According to r2SCAN+D3(BJ)-ATM, the (100) face of AgLaOSe (P4/nmm, no. 129) (t_film = 10.2 Å) has a surface energy of 1.1 J/m².

According to HSEsol, the (110) face of WFe5Si4 (P4/mmm, no. 123) (t_film = 5.8 Å) (remark: doubtful: it includes the strain energy of another functional's geometry) has a surface energy of 3.1 J/m².